| Compound | Symmetry | System | Method | Remark | DOS near E_F (about ±0.4 eV) [states/eV per atom] |
|---|---|---|---|---|---|
| intermetallic Ni3CuAl4 | R-3m, no. 166 | substitutional gallium impurity at the aluminum site (14-fold site), 25% Ga-doped | DFT (PBE) | - | 0.335 |
| WZrSeTe3 | P3m1, no. 156 | substitutional niobium impurity at the zirconium site, substituted fraction x = 1/4 | PBE+rVV10L | - | 0.502 |
| cobalt nickel silicide (CoNi3Si8) | Pm-3m, no. 221 | neutral antisite nickel on the silicon sublattice, periodic cell with 24 atoms | MS2 | - | 0.306 |
| tin niobium sulfide (SnNbS4) | P3m1, no. 156 | substitutional aluminum impurity at the niobium site, substituted fraction x = 1/4 | r2SCAN meta-GGA | - | 0.220 |
| Cu3SbSe4 | Fmm2, no. 42 | - | DFT (PBE) | - | 0.493 |
| niobium tungsten telluride (NbWTe4) | Pmn21, no. 31 | - | DFT (PBE) | - | 0.375 |
| titanium tantalum aluminum carbide (Ti3Ta3Al2C4) | P3m1, no. 156 | substitutional niobium impurity at the titanium site (site 3 of 3), substituted fraction x = 1/12 | DFT (PBEsol) | - | 0.337 |
| CSi3 | P-4m2, no. 115 | - | vdW-DF | - | 0.098 |
| W2MoGeSi5 | Cm, no. 8 | neutral antisite molybdenum on the tungsten sublattice (next to 3 Ge and 7 Si), periodic cell with 27 atoms | r2SCAN meta-GGA | - | 0.110 |
| intermetallic Cu2SnBi | P-6m2, no. 187 | substitutional indium impurity at the tin site, substituted fraction x = 1/8 | DFT (PBE) | doubtful | 0.406 |
| ruthenium aluminum boride (RuAl2B6) | R-3m, no. 166 | neutral antisite boron on the aluminum sublattice, periodic cell with 36 atoms | DFT (PBEsol) | - | 0.217 |
| titanium mononitride | - | substitutional boron impurity at the nitrogen site, substituted fraction x = 1/16 | DFT (PBE) | - | 0.409 |
| SbAs7 | Pm, no. 6 | substitutional germanium impurity at the arsenic site (site 7 of 7), substituted fraction x = 1/28 | PBE+D3(BJ) | - | 0.173 |
| ordered PdGe0.5Si0.5 | P4mm, no. 99 | substitutional antimony impurity at the germanium site, substituted fraction x = 1/8 | DFT (PBEsol) | - | 0.293 |
| tantalum niobium nitride (Ta2NbN3) | P-6, no. 174 | substitutional zirconium impurity at the tantalum site (3-fold site), 25% Zr-doped | rev-vdW-DF2 | - | 0.139 |
| W3Ge2Si4 | I4/mmm, no. 139 | substitutional aluminum impurity at the germanium site, 25% Al-doped | DFT (PBE) | doubtful | 0.224 |